DFT results

reaction O2* → 2 O* on Ni-terminated δ-Ni2Si(100) (axes b < a < c) | rev-vdW-DF2 (remark: it probably has a faster way to split) | O-O distance in the transition state (breaking bond): 1.75 Å | magnitude of the transition state's imaginary frequency (rigid slab): 392 cm-1 | net Bader charge on the adsorbate in the transition state: -1.46 e | zero-point correction to the forward barrier: -0.03 eV
the reaction O2* → 2 O* on Ir(111) precovered with 1.9 (EtCp) per nm², 1.61 nm² cell | rev-vdW-DF2 | O-O distance in the transition state (breaking bond): 1.68 Å | magnitude of the transition state's imaginary frequency (rigid slab): 370 cm-1 | net Bader charge on the adsorbate in the transition state: -0.97 e | zero-point correction to the forward barrier: -0.03 eV